Computed values

## supported Ta_3 cluster on the θ-TaN(0001) surface with a complete NH layer in the next N positions, lowest-energy configuration found, surface reaction allowed
DFT-PBEsol results
remark: it reacts with the surface, and a lower structure may well be missing; an idealized termination
net Hirshfeld spin moment on the cluster: 0.0 μB
adhesion energy against the free cluster frozen in this shape (positive if bound): 20.12 eV